compound & symmetry & case & method & theoretical electronic gap between occupied and empty levels [eV] \\
\hline
rhombohedral PbSnSeTe & R3m & Sb at the Te position (Sb$_{Te}$), 25% Sb doping & PW91 & 0.000 \\